When Bi2GaBa6 (No. 189) is calculated with r2SCAN, the calculated density is 5.550 g/cm³, the avg. NN distance rNN is 3.623 Å, the unit-cell edge length a is 9.251 Å, the c lattice constant is 5.295 Å and the average distance between Bi and its 9 nearest neighbours is 3.736 Å.
When NaGe6 (No. 63) is calculated with PBEsol, the calculated density is 4.914 g/cm³, the avg. NN distance rNN is 2.602 Å, the unit-cell edge length a is 4.090 Å, the lattice parameter b is 11.66 Å, the c lattice constant is 13.01 Å and the average distance between Ge and its 4 nearest neighbours is 2.507 Å.
When Mo3TaSe8 (No. 25) is calculated with r²SCAN+D3(BJ), the calculated density is 7.318 g/cm³, the avg. NN distance rNN is 2.538 Å, the unit-cell edge length a is 3.344 Å, the lattice parameter b is 12.89 Å, the c lattice constant is 5.796 Å and the average distance between Mo and its 6 nearest neighbours is 2.536 Å.
We ran r²SCAN+rVV10 on ordered NiBr0.5Cl1.5 (No. 1) and found that its calculated density is 4.010 g/cm³, its avg. NN distance rNN is 2.209 Å, its average distance between Cl and its 2 nearest neighbours is 2.193 Å and its average distance between Br and its 2 nearest neighbours is 2.323 Å.
When Ag3Au5Al6 (Amm2) is calculated with PBEsol, the calculated density is 10.77 g/cm³, the avg. NN distance rNN is 2.649 Å, the unit-cell edge length a is 4.861 Å, the lattice parameter b is 4.860 Å, the c lattice constant is 19.19 Å and the average distance between Au and its 10 nearest neighbours is 2.791 Å.
When AlScGa2O6 (No. 146) is calculated with r2SCAN, the calculated density is 5.146 g/cm³, the avg. NN distance rNN is 1.926 Å, the unit-cell edge length a is 5.023 Å, the c lattice constant is 13.62 Å, the average distance between Al and its 6 nearest neighbours is 1.925 Å and the average distance between Sc and its 6 nearest neighbours is 2.113 Å.
We ran r2SCAN on Ga4InP3NSb (No. 8) and found that its calculated density is 5.042 g/cm³, its avg. NN distance rNN is 2.260 Å, its unit-cell edge length a is 20.42 Å, its lattice parameter b is 3.791 Å, its c lattice constant is 5.486 Å and its conventional unit cell angle β is 105.1 °.
We ran PBEsol on yttrium zirconate (No. 12) and found that its calculated density is 4.430 g/cm³, its avg. NN distance rNN is 2.021 Å, its unit-cell edge length a is 6.909 Å, its lattice parameter b is 9.382 Å, its c lattice constant is 5.541 Å and its conventional unit cell angle β is 99.69 °.
We ran PBEsol on La6Ba2Te5S3 (No. 44) and found that its calculated density is 6.090 g/cm³, its avg. NN distance rNN is 3.043 Å, its unit-cell edge length a is 8.894 Å, its lattice parameter b is 8.973 Å, its c lattice constant is 12.59 Å and its average distance between Te and its 6 nearest neighbours is 3.195 Å.
We ran r2SCAN on Ti2Hf7Ni9 (No. 8) and found that its calculated density is 11.31 g/cm³, its avg. NN distance rNN is 2.548 Å, its unit-cell edge length a is 7.522 Å, its lattice parameter b is 13.65 Å, its c lattice constant is 5.361 Å and its conventional unit cell angle β is 91.40 °.
When ordered Co3Al3.5Ga0.5 (No. 6) is calculated with r2SCAN, the calculated density is 5.732 g/cm³, the avg. NN distance rNN is 2.408 Å, the unit-cell edge length a is 6.808 Å, the lattice parameter b is 3.998 Å, the c lattice constant is 6.928 Å and the conventional unit cell angle β is 109.9 °.
When ordered As2Te1.5S1.5 (No. 8) is calculated with r²SCAN+D3(BJ), the calculated density is 5.118 g/cm³, the avg. NN distance rNN is 2.461 Å, the unit-cell edge length a is 13.73 Å, the lattice parameter b is 3.802 Å, the c lattice constant is 9.727 Å and the conventional unit cell angle β is 95.55 °.